compound	space group	case	theory	average DOS within approximately ±0.4 eV of the Fermi level [states/eV per atom]
Y5ScPt6	C2/m	neutral Pt vacancy (next to 6 Pt, 1 Sc and 7 Y), 24-atom cell	r2SCAN+SOC	0.546
Zr2Al2Si2C5	R-3m	-	DFT (LDA)	0.135
SrRuNiSi2	I-4m2	-	DFT-HSE06	0.266
V2IrRh5	Amm2	-	WC	0.707
Ag9Al2Sn	P4/mmm	neutral Ag vacancy (site 3 of 4), 24-atom cell	r2SCAN+SOC	0.312
Cr4Hf2Ge5	Ibam	-	DFT-r2SCAN	0.678
α-TiAu	-	substitutional Ag on the Au site, 6.25% Ag	DFT-HSE06	0.384
MgZn2-type BaMg2	-	substitutional Sr on the Ba site, 1 in 12	DFT-r2SCAN	0.761